Calculations on an Al atom (bonded to 1 Ga at 2.41 Å and 3 As at 2.46 Å; bonded to the added Ga; 3.5 Å into the Al0.25Ga0.75As from the interface) at Ga on As's site (charge -1; spin moment 1 μB; 4.9 Å into the Al0.25Ga0.75As from the interface) in a stack of pseudomorphic Al$_{0.25}$Ga$_{0.75}$As/GaAs(001) with PBEsol ΔSCF on HSE06 geometries (remark: atoms' shifts narrowly missed their lab check; one small model of the interface; the alloy is an ordered stand-in; not converged with the cell's size; the frozen core made Al's shifts 12% off in test molecules) yield an initial-state component of the Al 2p binding-energy shift, referenced to the average peak position inside the pristine Al$_{0.25}$Ga$_{0.75}$As of -0.86 eV and a screening contribution to the Al 2p core-level shift, referenced to the average inside the Al$_{0.25}$Ga$_{0.75}$As without the defect of -0.06 eV.